Relaxed structures from a DFT study of interstitial C near the interface of SiO2 on 4H-SiC(1-100)

They can include metastable forms and reference structures, such as a clean host or a free molecule. Learned potentials proposed many of the starting structures, and made any amorphous part.

A periodic cell (C161H8O138Si224, charge -2), relaxed in HSE06:
531
Lattice="12.3112 10.0772 0 -12.3112 10.0772 0 -0.1149 0.7693 25.09" pbc="T T T"
Si -4.683 5.169 0.196
Si 4.53 5.28 0.188
C -4.541 7.074 0.202
C 7.774 7.069 0.207
C -7.699 7.196 0.161
C 4.613 7.193 0.166
H -9.278 10.028 0.187
H 3.042 10.025 0.178
Si -4.678 15.242 0.204
Si 4.532 15.36 0.188
Si 1.48 5.292 0.329
C 1.494 7.182 0.252
Si 1.483 15.367 0.327
C 1.492 17.258 0.251
Si -1.563 5.144 0.372
C -1.565 7.035 0.381
Si -1.559 15.221 0.377
C -1.562 17.113 0.389
Si 3.026 2.784 1.135
C -3.16 4.539 1.142
Si -9.252 7.761 1.141
Si -6.142 7.772 1.062
Si 3.061 7.761 1.143
Si 6.172 7.77 1.064
Si -6.216 12.769 1.149
Si 3.032 12.863 1.127
C -3.157 14.617 1.147
C -6.235 14.655 1.06
C 6.079 14.656 1.06
Si -0.017 2.645 1.174
Si -3.127 2.695 1.244
C -0.01 4.532 1.186
C 3.035 4.677 1.194
Si -3.096 7.756 1.21
Si -0.029 7.758 1.197
Si 9.217 7.755 1.216
C -9.269 9.629 1.21
C -0.076 9.637 1.202
C 3.048 9.63 1.202
C -6.144 9.655 1.17
C -3.121 9.652 1.189
C 6.174 9.654 1.171
C 9.194 9.651 1.199
Si -0.014 12.723 1.168
Si -3.126 12.772 1.239
Si 6.1 12.769 1.151
C -0.005 14.611 1.188
C 3.039 14.756 1.193
Si -0.026 17.834 1.205
C -0.076 19.712 1.212
C 1.529 2.085 2.04
Si -7.72 10.279 2.034
Si 1.502 10.27 2.046
Si 4.596 10.279 2.028
C -7.762 12.178 2.01
C 1.533 12.163 2.03
C 4.554 12.179 2.007
C -1.569 2.078 2.084
Si -10.812 10.269 2.058
Si -4.649 10.266 2.1
Si -1.59 10.262 2.101
Si 7.666 10.266 2.107
Si 10.723 10.261 2.114
C -4.682 12.163 2.071
C -1.567 12.156 2.074
C 7.633 12.162 2.081
Si -6.202 5.217 2.885
Si -3.135 5.211 2.928
Si 6.107 5.217 2.883
C -6.164 7.116 2.857
C -0.028 7.099 2.949
C 3.053 7.137 2.924
C 6.15 7.116 2.857
Si -3.134 15.288 2.931
C 3.052 17.215 2.925
Si -0.032 5.199 2.96
Si 3.042 5.251 2.958
C -3.108 7.106 2.954
Si -0.028 15.275 2.961
Si 3.045 15.327 2.958
C -3.106 17.184 2.961
C -0.026 17.176 2.958
Si -1.575 2.702 3.846
Si 1.508 2.705 3.825
C -4.671 4.593 3.809
C -1.589 4.588 3.821
C 1.507 4.594 3.846
C 4.581 4.599 3.808
Si -4.652 7.734 3.82
Si -1.569 7.731 3.843
Si 1.51 7.747 3.831
Si 7.659 7.735 3.824
Si -7.71 7.751 3.791
Si 4.602 7.753 3.789
C -10.815 9.633 3.831
C -7.721 9.639 3.81
C -4.65 9.622 3.848
C -1.583 9.619 3.847
C 1.498 9.634 3.815
C 4.597 9.64 3.799
Si -7.746 12.786 3.804
Si -4.667 12.782 3.83
Si -1.572 12.779 3.837
Si 1.513 12.782 3.817
Si 4.569 12.786 3.803
Si 7.646 12.782 3.843
C -4.674 14.671 3.805
C -1.586 14.667 3.82
C 1.512 14.673 3.845
C 4.585 14.678 3.809
Si 1.511 17.822 3.837
C 7.665 9.623 3.856
C 10.731 9.619 3.865
Si -1.567 17.807 3.851
Si -0.036 0.182 4.733
C -0.035 2.079 4.713
Si -9.268 10.259 4.707
Si -6.192 10.263 4.714
Si -3.114 10.257 4.733
Si -0.039 10.26 4.713
Si 3.049 10.26 4.692
Si 6.117 10.264 4.717
Si 9.197 10.258 4.747
C -9.273 12.155 4.701
C -6.207 12.157 4.689
C -3.121 12.155 4.702
C -0.031 12.158 4.699
C 3.044 12.157 4.692
C 6.106 12.158 4.696
C 9.195 12.155 4.724
Si -4.662 5.225 5.596
Si -1.585 5.224 5.603
Si 1.495 5.226 5.622
Si 4.578 5.228 5.587
C -7.72 7.123 5.573
C -4.653 7.115 5.591
C -1.576 7.112 5.606
C 1.503 7.118 5.604
C 4.591 7.122 5.568
C 7.655 7.119 5.595
Si -4.665 15.305 5.591
Si -1.583 15.3 5.602
Si 1.5 15.3 5.623
Si 4.581 15.302 5.59
C -1.576 17.192 5.616
C 1.504 17.197 5.613
Si -0.047 2.704 6.489
Si 3.031 2.703 6.474
C -3.117 4.592 6.485
C -0.054 4.59 6.496
C 3.041 4.591 6.492
Si -6.186 7.743 6.479
Si -3.113 7.743 6.495
Si -0.042 7.744 6.501
Si 3.05 7.743 6.482
Si 6.117 7.749 6.482
C -9.274 9.629 6.481
C -6.19 9.63 6.479
C -3.11 9.629 6.49
C -0.047 9.629 6.465
C 3.046 9.629 6.45
C 6.117 9.634 6.48
C 9.199 9.632 6.512
Si -6.199 12.781 6.459
Si -3.117 12.781 6.475
Si -0.041 12.778 6.479
Si 3.034 12.778 6.472
Si 6.107 12.779 6.471
Si 9.196 12.781 6.502
C -6.205 14.669 6.464
C -3.121 14.673 6.474
C -0.051 14.671 6.492
C 3.046 14.672 6.492
C 6.111 14.668 6.469
Si -3.118 17.821 6.499
Si -0.042 17.816 6.509
Si 3.052 17.816 6.489
C -0.042 19.705 6.502
Si 1.497 10.247 7.338
C 1.494 12.15 7.341
C -7.736 12.153 7.323
C -4.661 12.155 7.337
C 4.572 12.157 7.331
C -1.572 2.085 7.399
C 1.485 2.074 7.356
Si -10.815 10.258 7.38
Si -7.731 10.256 7.358
Si -4.644 10.26 7.369
Si -1.567 10.262 7.389
Si 4.566 10.26 7.364
Si 7.65 10.262 7.382
Si 10.738 10.263 7.404
C -1.585 12.164 7.351
C 7.649 12.156 7.357
C -6.177 7.115 8.245
C 6.118 7.122 8.249
Si -6.21 15.309 8.235
Si 6.107 15.299 8.243
Si -3.115 5.23 8.27
Si -0.068 5.224 8.282
Si 3.041 5.222 8.28
C -3.109 7.119 8.266
C -0.058 7.105 8.271
C 3.054 7.104 8.256
Si -3.12 15.308 8.258
Si -0.062 15.297 8.28
Si 3.042 15.295 8.285
C -3.122 17.201 8.27
C -0.053 17.193 8.286
C 3.052 17.192 8.269
C 1.49 9.579 9.047
Si 1.471 2.694 9.127
C -4.668 4.593 9.098
C 1.472 4.581 9.143
Si -4.642 7.749 9.15
Si 1.499 7.734 9.121
Si 4.586 7.76 9.149
C -7.724 9.61 9.119
C -4.633 9.633 9.136
C -1.544 9.647 9.146
C 4.548 9.633 9.116
Si -7.732 12.783 9.078
Si -4.662 12.782 9.107
Si -1.586 12.783 9.135
Si 1.479 12.768 9.127
Si 4.555 12.776 9.101
Si 7.639 12.782 9.13
C -4.674 14.673 9.083
C 1.478 14.666 9.136
Si -1.575 2.712 9.191
C -1.599 4.602 9.215
C 4.591 4.595 9.166
Si -7.699 7.723 9.15
Si -1.581 7.773 9.178
Si 7.647 7.754 9.154
C -10.823 9.623 9.155
C 7.65 9.638 9.151
C 10.739 9.633 9.18
C -1.604 14.683 9.189
C 4.594 14.671 9.167
Si -1.597 17.818 9.188
Si 1.5 17.81 9.153
C -9.273 12.119 9.904
C -6.216 12.143 9.941
C 3.034 12.143 9.947
Si -9.261 10.221 10.005
Si -6.183 10.259 9.983
Si -3.068 10.271 10.024
Si 2.928 10.253 10.028
Si 6.068 10.263 9.994
Si 9.19 10.271 10.045
C 6.085 12.147 9.959
C -3.135 12.157 9.986
C -0.069 12.178 9.993
C 9.181 12.154 10.015
C -0.028 2.09 10.11
Si 0.088 10.287 10.089
Si -0.038 20.338 10.088
Si -4.679 5.233 10.847
Si -4.682 15.315 10.829
Si 1.462 5.24 10.91
C -7.658 7.098 10.937
C -4.635 7.133 10.931
C 1.496 7.116 10.899
C 4.613 7.145 10.941
C 7.647 7.138 10.934
Si 1.473 15.283 10.914
C 1.505 17.187 10.92
Si 4.617 5.243 10.977
Si -1.606 5.273 11.022
C -1.596 7.168 10.987
Si -1.601 15.308 11.007
Si 4.622 15.268 10.989
C -1.616 17.212 10.992
Si -9.29 12.776 11.6
C 3.012 4.584 11.731
C -6.169 9.674 11.747
Si 2.958 12.713 11.724
Si 6.034 12.737 11.716
Si -6.257 12.756 11.689
C -3.205 4.567 11.786
Si -6.137 7.798 11.831
Si -0.012 7.806 11.796
Si 3.031 7.757 11.78
Si 6.128 7.824 11.831
C -9.244 9.561 11.783
C 2.884 9.625 11.784
C -3.055 9.703 11.817
C 6.049 9.688 11.765
C 9.187 9.689 11.831
C 1.471 10.41 11.757
Si -0.036 12.742 11.803
Si -3.114 12.753 11.76
Si 9.192 12.761 11.785
C -6.126 14.631 11.833
C -3.21 14.636 11.757
C 3.005 14.629 11.754
Si -0.04 17.811 11.807
Si 3.092 17.76 11.768
Si -0.027 2.751 11.927
C -0.064 4.645 11.928
Si -3.127 7.836 11.857
C 0.068 9.649 11.851
C 6.194 14.617 11.853
C -0.05 14.671 11.903
Si -3.162 17.889 11.862
C -0.033 19.684 11.886
C 1.469 11.797 12.401
Si -7.719 10.278 12.631
Si -4.637 10.336 12.639
C -7.807 12.169 12.57
C -4.724 12.202 12.602
C 7.591 12.194 12.616
C 1.606 2.045 12.65
C -1.592 2.077 12.707
Si -10.749 10.215 12.679
Si 4.445 10.279 12.682
Si 7.588 10.331 12.651
C -1.598 12.159 12.656
C 4.506 12.174 12.657
Si -1.468 10.297 12.794
Si 10.738 10.28 12.782
O -3.636 4.944 13.14
O -3.629 15.022 13.112
O 3.22 6.93 13.214
O 3.229 16.996 13.222
O -0.058 7.108 13.288
O -0.062 17.122 13.294
Si 2.961 5.342 13.43
Si 2.994 15.39 13.439
O -5.917 7.508 13.463
O 6.372 7.51 13.457
O -3.337 7.569 13.483
Si -5.168 14.524 13.486
Si 7.137 14.513 13.518
O -3.353 17.645 13.496
Si 0.073 5.525 13.607
Si 0.089 15.519 13.596
H -1.665 2.464 13.731
H -1.589 12.578 13.669
O -5.007 12.915 13.845
O 2.125 2.505 13.934
O 7.324 12.902 13.855
H -7.683 9.832 14.038
H 4.607 9.788 14.063
Si -8.549 12.865 14.103
O 1.545 5.219 14.184
O -10.572 9.716 14.212
O -4.699 9.742 14.157
O 7.591 9.733 14.171
O 1.568 15.244 14.175
O 3.983 4.412 14.3
Si -4.633 8.12 14.316
Si 7.646 8.11 14.316
Si 1.276 11.545 14.315
Si 4.042 12.905 14.296
O 4.101 14.568 14.281
O -1.562 9.8 14.366
O 10.826 9.818 14.359
O 2.071 10 14.442
O 2.541 12.575 14.72
O -0.918 5.144 14.832
O -5.701 15.206 14.815
O -0.905 15.152 14.817
O 6.592 15.132 14.873
O -8.079 12.191 15.471
O 4.901 12.434 15.575
O 2.851 17.847 15.746
Si 1.8 19.091 15.659
O 2.893 7.81 15.784
Si 1.896 9.117 15.759
O 7.682 7.845 15.914
O -4.611 7.868 15.913
O 0.342 8.651 15.933
Si -1.074 9.453 15.873
Si -1.097 19.506 15.885
O 0.272 18.627 15.971
Si -0.885 4.729 16.391
Si -0.893 14.751 16.383
Si -6.134 15.251 16.363
Si 6.21 15.301 16.43
O -1.229 3.147 16.467
O 5.158 6.425 16.527
O -7.112 6.499 16.485
O -1.294 13.196 16.516
O -2.261 8.601 16.583
O -2.322 18.784 16.625
O -9.984 10.121 16.735
Si -8.254 7.567 16.826
O 11.547 10.734 16.761
Si 4.074 7.567 16.868
O -0.929 10.67 16.918
Si -8.04 12.937 16.903
O 2.368 10.047 17.028
Si 4.453 12.99 17.03
O -6.749 13.876 16.96
O 3.034 3.871 17.119
O 0.565 4.946 17.112
O -4.651 5.314 17.071
O -7.635 9.069 17.087
O 0.572 14.957 17.089
O -4.748 15.311 17.143
O -2.003 5.502 17.24
Si -3.723 8.367 17.213
Si 8.53 8.364 17.227
O 4.757 9.04 17.159
O 3.092 13.86 17.154
O -2.044 15.573 17.164
O 5.593 14.092 17.323
Si -0.563 2.059 17.456
Si -0.58 12.105 17.465
O 0.988 2.438 17.71
Si -8.677 10.181 17.702
O 0.984 12.456 17.684
Si 1.605 3.932 17.836
Si 3.757 10.164 17.84
Si 1.628 13.933 17.804
O -4.449 9.658 17.948
O -8.07 11.668 17.915
Si -3.412 5.573 18.017
O 7.805 9.643 17.973
O 4.369 11.659 17.961
Si -3.434 15.615 17.986
O 3.311 17.22 18.208
O -3.604 7.171 18.348
O 3.314 7.165 18.251
O -3.626 17.218 18.316
O -1.228 2.141 18.92
O -1.187 12.27 18.958
O -3.449 4.391 19.149
O -3.409 14.463 19.148
O -9.082 9.635 19.175
O 3.459 9.634 19.348
O 1.857 4.325 19.382
O 1.838 14.354 19.359
Si -8.94 8.057 19.542
Si -4.25 10.221 19.486
Si 8.025 10.211 19.507
Si 3.426 8.03 19.612
O -2.685 9.823 19.653
O 9.595 9.809 19.656
O -4.39 11.881 19.774
O 7.892 11.874 19.786
O 4.87 7.651 20.218
O -7.471 7.811 20.152
Si -3.718 13.341 20.307
Si 8.556 13.346 20.306
O -0.575 8.198 20.362
O -0.584 18.273 20.351
Si -1.016 2.185 20.521
O 2.124 7.679 20.476
O -5.269 9.334 20.454
O 7.016 9.32 20.475
Si -0.988 12.269 20.55
O 2.113 17.745 20.451
Si -1.603 9.404 20.767
Si -1.62 19.471 20.761
Si 1.233 4.357 20.868
Si 1.246 14.425 20.854
O 0.203 3.119 21.01
O 0.447 5.772 21.033
O 0.452 15.842 21.011
O -2.396 2.82 21.067
Si 0.657 7.38 21.066
Si -6.179 8.101 21.068
Si 6.149 8.061 21.103
O -0.75 10.751 21.081
O 11.538 10.75 21.061
O -2.378 12.891 21.097
O 0.225 13.193 21.073
Si 0.649 17.449 21.053
O -5.369 6.702 21.258
O 7.009 6.701 21.293
O -4.493 14.266 21.438
O 7.788 14.273 21.438
O 2.469 14.255 21.942
O 2.443 4.151 21.959
O -2.597 8.973 21.959
O 9.714 8.959 21.963
Si -4.508 5.66 22.169
Si -4.462 15.716 22.189
O -3.066 6.431 22.359
O -3.021 16.486 22.393
O -6.81 8.384 22.526
O 0.65 7.897 22.585
O 5.516 8.369 22.553
O 0.65 17.974 22.569
Si -2.921 7.893 23.08
O -9.372 8.98 23.138
O 2.946 8.98 23.142
Si -2.903 17.96 23.092
Si 2.742 4.513 23.507
Si 2.751 14.598 23.496
Si -7.832 8.941 23.623
Si 4.484 8.939 23.633
O -4.993 5.476 23.718
Si 1.415 8.796 23.664
O -11.552 10.297 23.703
O 0.765 10.301 23.702
O -4.968 15.533 23.73
Si 1.409 18.867 23.659
O 4.09 5.423 23.769
O -7.349 10.506 23.757
O 4.969 10.505 23.76
O 4.097 15.509 23.766
O 1.456 5.421 23.92
O -4.295 8.24 23.92
O 8.031 8.229 23.926
O -1.822 10.947 23.911
O 10.491 10.945 23.916
O -4.669 10.981 23.877
O 7.651 10.975 23.88
O 1.462 15.501 23.917
H -1.628 5.499 24.05
O -1.652 8.11 24.067
H -1.618 15.574 24.058
O -1.636 18.197 24.077
Si -0.332 1.031 24.588
O 2.856 3.266 24.578
Si -0.332 11.112 24.579
Si -6.141 11.2 24.573
Si 6.178 11.198 24.575
Si -3.245 11.285 24.619
Si 9.07 11.282 24.627
O 2.866 13.351 24.568
O -0.095 2.648 24.786
O -0.094 12.729 24.778
O -6.356 12.806 24.759
O 5.969 12.805 24.762
O -3.234 12.905 24.827
O 9.08 12.901 24.834
